DFT (PBEsol) predicts that the band of the scissor of SiH2 bonded to Cl and Si (one mode per cell) at the reacting site after the step SiH2Cl2(g) → SiH2Cl* + Cl* (at an adatom and the nearest rest atom (bare Si and bare Si)) on clean Si(111)-2×2 with adatoms (1.5 nm² cell) (remark: the product may have lower forms) has a harm. freq. of 869 cm-1.
r²SCAN+rVV10//rev-vdW-DF2 predicts that isomerization of the cyclic adsorbate cyclo[CCHCH(O)CHCH]* to ring-opened CHCH(O)CHCHC* on W(110) (remark: the same calculation in rev-vdW-DF2 missed its lab check) has an Ea from the adsorbed reactant of 0.41 eV.
PBE0-D3(BJ) on r²SCAN+rVV10 geometries gives the reaction Si-C + H2 → Si-H + H-C of one molecule with one Si-C bond in hydrogenated amorphous silicon carbonitride (SiCN:H) with 39% H (modelled as Si36N22C28H54) (at one 1.89 Å bond picked as typical, with the attacked Si bonded to 1 N and 3 C, and the leaving C to 4 Si at angles of 89°, 104° and 132° to the bond) (remark: the same calculation in r2SCAN+rVV10 missed its lab check on reaction energies; the glass is a bond-switching model) a ΔE_rxn (vs. free molecule + empty glass, negative = favourable) of 1.75 eV.
RPBE//rev-vdW-DF2 gives scission of CH2N* into CH2* and N* on γ-TiAl(110) terminated by Al an Ea from the adsorbed reactant of 1.36 eV.
ωB97M-V//ωB97X-D3(BJ) gives the gas-phase dissociation MoO2Cl2(SMe2)⁻ → MoO2Cl(SMe2) + Cl⁻ (remark: not checked against measurements) a ΔE of dissociation at 0 K of 2.09 eV.
HSE06 hybrid DFT gives oxygen interstitial defect in a-Ga-Zn-O, Ga/Zn = 2/1 (site forming a peroxide O–O dimer in charge state 0, first O bound to Ga (1.85 Å) and Ga (1.97 Å), second to Zn (2.03 Å) and Ga (2.13 Å)) (remark: a learned potential made the glass; not checked against measurements, and a related check on crystals missed; the RPA puts such levels lower in energy; one site in one model) a (−2/0) level's depth below the conduction band minimum of 1.47 eV.
r²SCAN on r²SCAN+rVV10 geometries predicts that a Zr atom (bonded to O and 11 C) of gaseous methoxo(methyl)bis(methylcyclopentadienyl)zirconium (Zr(MeCp)2Me(OMe)) (isolated molecule) has a Bader atomic charge q(Zr) in the electronic ground state of 2.19 e and a Q_Bader of Zr (final state, incl. core-hole charge) of 2.03 e.
ωB97M-V//ωB97X-D3(BJ) predicts that the reactant complex of the gas-phase reaction HfCpCl3 + Si(OSiH3)3 → HfCpCl2 + SiCl(OSiH3)3 (doublet; second reactant: a molecular model of an E′ centre, which is a threefold Si with an unpaired electron; surface modeled: silica) (remark: not checked against measurements; strong spin-orbit coupling is left out) has an enthalpy relative to the separated reactants at 298 K of -55.9 kJ/mol.
LAK on r²SCAN geometries gives an In atom (with a share of the trapped electrons; neighbours O at 2.15, 2.20, 2.35 and 2.37 Å; nearest metal Zn at 2.88 Å; 1.84 Å from the defect) at an O vacancy (charge 0; the missing O was bonded to 2 In and 1 Zn; nearest metals Zn at 1.7 Å, In at 1.8 Å, In at 2.2 Å, Zn at 2.7 Å and Zn at 3.1 Å) in InGaZnO4 (amorphous) (remark: such values missed their lab check, which had only other elements; a learned potential made the glass) a ¹¹⁵In C_Q of 289 MHz and a η (EFG) of 0.70.
transition-state theory on HSE06-D3(BJ)//r²SCAN+rVV10 predicts that diethyl sulfide adsorbed on amorphous Si3N4 with 4.3×10¹⁴ cm⁻² NH2 and 4.3×10¹⁴ cm⁻² NH (1.16 nm² surface unit cell, gas-phase pressure of 10 Pa) (remark: not checked against measurements; one patch of a glass that a learned potential made; the slab has a lower form) has a log10 of the equilibrium site occupancy (fraction of sites) by the intact molecule at 250 °C, neglecting reactions of -5.7.
harmonic transition-state theory on optB88-vdW//rev-vdW-DF2 predicts that the reaction TiCpCl3* + Si* → TiCpCl2* + SiCl* on Si-terminated C54-TiSi2(111) (remark: the same calculation in rev-vdW-DF2 missed its lab check on barriers; the surface itself rearranges; the barrier may be too low, as DFT didn't follow the whole path; DFT didn't follow the whole path; the saddle is mainly another motion than the bond's breaking) has a lg(kf/s⁻¹) at 200 °C, site-normalised, unit coverages of 4.5, a lg(kf/s⁻¹) at 300 °C, site-normalised, unit coverages of 5.7, a lg(kf/s⁻¹) at 400 °C, site-normalised, unit coverages of 6.5 and a 300 °C reverse rate constant per site at unit coverages, log10(k/s⁻¹) of 4.4.
harmonic transition-state theory on RPBE//rev-vdW-DF2 gives SiI2CH2CHCH2* → CH2CHCH2* + SiI2* on Si-terminated IrSi(011) (lattice parameters b < a < c) a 200 °C forward rate constant, log10(k/s⁻¹) of -1.9, a 300 °C forward rate constant, log10(k/s⁻¹) of 0.9, a 400 °C forward rate constant, log10(k/s⁻¹) of 2.9 and a 300 °C reverse rate constant per site at unit coverages, log10(k/s⁻¹) of -2.7.
RPBE//r²SCAN+rVV10 gives the reaction Si(nPr)(OMe)3 → Si(nPr)(OMe)2* + OMe* (Si(nPr)(OMe)3 = trimethoxy(propyl)silane) on clean Ru(0001) surface (A = 1.01 nm² per cell) (remark: r2SCAN+rVV10 missed its lab check on barriers) an energy barrier with respect to the adsorbed state of 0.59 eV and a saddle-point energy relative to the isolated reactants of 1.20 eV.
RPBE//r²SCAN+rVV10 predicts that the ligand transfer F* + AlCl3 → Cl* + AlFCl2, which hands Cl to a top Hf atom (originally bonded to 5 F and 3 O) on fluorinated monoclinic HfO2(-111), with 18.3 F per nm² (1.31 nm² cell) (remark: not checked against measurements; other bonds change too; the starting site has a lower form; the surface is metastable, as it has a lower form) has a reaction energy ΔE = E(separated products) − E(separated reactants) of 0.31 eV.
HSE06 hybrid DFT predicts that H-decorated O vacancy near the interface of amorphous Al2O3 on amorphous SiO2 (0.6 angstroms inside the Al2O3 (amorphous) from interface 1) (remark: one site in one model; a metastable level; includes a wider rearrangement of the stack; this method missed its lab check) has a trap energy ET − EV for the 0/-1 transition, with respect to the a-Al2O3 valence band of 3.73 eV.
scalar-relativistic CCSD(T) predicts that a pair of neutral Mo and In atoms in vacuum (head-on impact, CM-frame energies, lowest electronic state obtained) (remark: not checked against measurements) has a minimum approach distance at an energy of 1 eV of 2.193 angstrom, a minimum approach distance at an energy of 3 eV of 2.033 angstrom, a minimum approach distance at an energy of 100 eV of 1.203 angstrom, a minimum approach distance at an energy of 300 eV of 0.939 angstrom, a minimum approach distance at an energy of 1000 eV of 0.700 angstrom and a minimum approach distance at an energy of 3000 eV of 0.4983 angstrom.
rev-vdW-DF2 predicts that Al(CH3)Cl2* → AlCl2* + CH3* on Rh(211) (remark: this method missed its lab check) has an Ea from the adsorbed reactant of 0.05 eV and a transition-state level on the energy profile, with the gas-phase reactant as zero of -2.73 eV.
HISS predicts that a vacancy of Ge in diamond-cubic Ge [Fd-3m] (net spin 2 μB at charge -2 and 1 μB at charge -3) (remark: the spin is unsure; this method missed its lab check) has a (−3/−2) level relative to the valence band maximum of 0.79 eV and a (−3/−2) level's depth below the conduction band minimum of 0.28 eV.
HSE06 ΔSCF on r²SCAN geometries gives an O atom (neighbours Zn at 1.95 Å (which has 4 O), Zn at 2.00 Å (4 O), Zn at 2.04 Å (4 O), Zn at 2.07 Å (4 O)) in amorphous 1:1:2 indium-gallium-zinc oxide (quenched sample no. 6, free of defects) (remark: not checked against measurements; a learned potential made the glass) an O 1s BE shift vs. mean O BE of the defect-free film of 0.21 eV.
PBEsol ΔSCF on HSE06 geometries predicts that an O atom (bonded to 2 Si at 1.61 to 1.62 Å with an angle of 153°; 2.5 Å from the defect's centre; 4.9 Å into the amorphous SiO2 from the interface) at an O vacancy (charge 0; 5.5 Å into the amorphous SiO2 from the interface) in a stack of SiO2 on the (110) surface of Si0.75Ge0.25 constrained in plane to the silicon lattice (remark: atoms' shifts narrowly missed their lab check; one small model of the interface) has an O 1s BE shift vs. the same atom without the defect of -0.12 eV, an initial-state O 1s binding energy shift relative to the same atom in the defect-free structure of 0.14 eV and a final-state contribution to the O 1s core-level shift relative to the same atom without the defect of -0.26 eV.
r²SCAN-D4//ωB97X-D3(BJ) predicts that the process TaF3Cl(g) + e⁻ → TaF3(g) + Cl⁺(g) + 2e⁻ (remark: not checked against measurements) has a thermochemical reaction threshold ΔE(0 K) of 17.46 eV.
r²SCAN-D4/SMD//B3LYP-D4 predicts that the aqueous Si–Ge oxidation reaction between H2O2 and the SiH(GeH3)2–GeH3 molecular cluster model of SiGe (3 extra explicit waters, c(etchant) = 1 mol/L, oxidation in one step) (remark: this method missed its lab check; ωB97M-V's barriers for Ge and SiGe are far above those from measured etch rates) has an overall free-energy barrier ΔG‡ (25 °C, largest climb from the reactants or any earlier minimum) of 87.8 kJ/mol and a decadic logarithm of the Eyring–Polanyi rate per bond in s⁻¹ at 25 °C with etchant at 1 mol dm⁻³ of -2.6.
r2SCAN meta-GGA gives a suspended (100)-oriented film, 0.44 nm in thickness, of CoSi [P2_13] (8 atomic planes, top and bottom Co/Si-terminated and truncated 1.32 Å above the next Co/Si plane) (remark: magnetic here, unlike the bulk, perhaps spuriously; functionals differ widely on its moments) a Fermi-level DOS per atom of 0.211 states/(eV atom).
r2SCAN meta-GGA predicts that an O atom (bonded to 1 Ga and 3 Zn; 3.26 Å from the defect) at an O vacancy holding one H (charge +1; as H on metal; the missing O was bonded to 2 Ga and 2 Zn; nearest metals Ga at 1.7 Å, Zn at 2.5 Å, Zn at 2.7 Å, Zn at 3.4 Å and Ga at 3.6 Å) in amorphous Ga-Zn mixed oxide with a molar Ga-to-Zn ratio of 1:2 (remark: such values missed their lab check; a learned potential made the glass; includes a lasting rearrangement of the glass) has a ¹⁷O quadrupolar coupling constant C_Q of 2.87 MHz and a η (EFG) of 0.22.
r²SCAN with HSE06 band edges predicts that H at an interstitial site (H_i) in ferroelectric SrBi2Ta2O9 (remark: a lower state may be missing; a charge may not be stable; a further charge may be stable) has a maximum stable charge state of 1 e and a lowest stable charge state q of -1 e.
r²SCAN+rVV10 predicts that Ba-doped polar orthorhombic HfO2 (Pca2₁) with Ba on 3.12% of cation sites and charge-compensating vacancies on 1.56% of O sites ((111) film with εxx = εyy = -1% in the film plane, one quasirandom Hf31BaO63 supercell, monodomain, index 1 for the long axis, index 3 for the polarization direction relative to fluorite) (remark: not checked against measurements) has an elastic constant C44 of 97 GPa, an elastic constant C55 of 98 GPa and an elastic constant C66 of 133 GPa.
transition-state theory on r²SCAN+rVV10 gives the reaction MoCp2H2 → C10H11Mo* + H* (by C-H scission; MoCp2H2 = bis(cyclopentadienyl)dihydridomolybdenum) at a full inhibitor layer of (dimethylamino)trimethylsilane (bound by SiMe3(NMe2) → SiC5H14N* + ½ H2; 2.0 per nm²) on clean Mo(110) surface (1.54 nm² surface unit cell, gas-phase pressure of 10 Pa) (remark: not checked against measurements; from a constrained structure, not a true saddle; the inhibitors move aside, over an unknown barrier; the top may be a constrained point on the way into the layer; with estimated vibrations) a log10 of net reaction events per site per second at 150 °C, disregarding competing reactions of -1.4, a log10 of net reaction events per site per second at 250 °C, disregarding competing reactions of -1.4 and a log10 of net reaction events per site per second at 350 °C, disregarding competing reactions of -1.3.
r²SCAN+rVV10 gives Sr substituting for Al at the 180° domain wall on (10-10) in wurtzite AlN (inversion boundary IDB* with zigzag structure, defect with q = -1, periodic wall area 93 Å² per defect) (remark: not checked against measurements; a deeper place may be missing; uncorrected for its images' field, which can attract the wall) a trapping energy of the defect at the domain wall, positive if attractive of 0.095 eV.
harmonic transition-state theory on rev-vdW-DF2 gives the reaction Ni(CH3CH(CH2)CH3)(tmeda)Cl* → Ni(tmeda)Cl* + CH3CH(CH2)CH3* on Al/Ni-terminated NiAl(110) (tmeda: tetramethylethylenediamine) (remark: this method missed its lab check on barriers) a 200 °C forward rate constant, log10(k/s⁻¹) of 2.1, a 300 °C forward rate constant, log10(k/s⁻¹) of 4.0, a 400 °C forward rate constant, log10(k/s⁻¹) of 5.4 and a 300 °C reverse rate constant per site at unit coverages, log10(k/s⁻¹) of -4.0.
r²SCAN-D4//ωB97X-D3(BJ) predicts that the gas-phase dissociative ionization e⁻ + Ir(hfac)(cod) → Ir(cod) + hfac⁺ (rearranged) + 2 e⁻ (cod: 1,5-cyclooctadiene, hfac: hexafluoroacetylacetonato) (remark: not checked against measurements) has a thermochemical reaction threshold ΔE(0 K) of 15.56 eV.
r²SCAN on r²SCAN+rVV10 geometries predicts that a Cl atom (in Cl3Ta; bonded to Ta; accepting an H bond from O; Cl-Ta 2.33 Å; one of 2 alike) of the adsorbed product of the step O-H* + O-TaCl4* → (O)2TaCl3* + HCl (earlier: TaCl5 binds at O-H and loses Cl as HCl) on amorphous SiO2 with 4.1 OH groups/nm² (surface coverage 0.69 nm⁻²) (remark: one small patch, and a learned potential made the glass; the surface is metastable, as it has a lower form; the product may have lower forms) has a Bader atomic charge q(Cl) in the electronic ground state of -0.56 e, a Q_Bader of Cl (final state, incl. core-hole charge) of 0.10 e, an increase in the adsorbate's Bader electron population with the core hole (an overestimate of the charge transfer) of 0.21 and a range of initial-state Cl 2p3/2 core-level shifts among like atoms (max − min) of 0.30 eV.
HISS gives three-coordinate P bonded to three O atoms in place of a dangling-bond Si near the boundary between SiO2 and the ±(0001) faces of 4H-SiC (in a-SiO2 4.6 Å from interface 1, the Si-face 4H-SiC(0001)/a-SiO2 interface) (remark: one site in one model; shallow levels aren't counted) a q(EF = E_VBM), 4H-SiC of 1 e and an equilibrium charge state at EF = EC in 4H-SiC of 0.00 e.